DFT results

Task: estimate the r2SCAN result for D019 Ti3Sn (space group P6_3/mmc, #194).
Answer: average volume per atom 17.8 Å^3/atom

Q: What does r2SCAN give for the (010) surface of Ca2N2I (space group C2/c) (4.1 Å film)?
A: The specific surface energy is 0.60 J m⁻².

Task: estimate the r2SCAN result for HfNb2MoC4 (space group C2/m).
Answer: DOS near EF (about ±0.2 eV) 0.410 states/eV per atom

Task: estimate the r2SCAN result for a (11-20)-oriented surface of intermetallic SrCoNi2 (space group R-3m, #166) (t_film = 4.0 Å).
Answer: specific surface energy 1.42 J m⁻²

Task: estimate the HSE06 result for layered LiRhO2 (space group R-3m, #166).
Answer: lattice parameter along the a axis 3.021 Å and lattice constant c 14.15 Å
In experiments on it, a = 3.02, c = 14.3 Å (CsCl2I type).

Task: estimate the TPSS result for the neutral Ar interstitial in SrZnB2O5 (space group C2, #5) (27-atom supercell, referenced to the pure elements) (remark: doubtful: it includes the strain energy of another functional's geometry).
Answer: ΔEf 3.19 eV

Task: estimate the PBEsol result for a (110)-oriented surface of intermetallic Au5Ag4Al (space group P4/mmm, #123) (t_film = 6.2 Å).
Answer: DOS near EF (about ±0.2 eV) 0.353 states/eV per atom

Task: estimate the HSE06 result for Cd2OS (space group I-42d, #122).
Answer: average volume per atom 20.5 Å^3/atom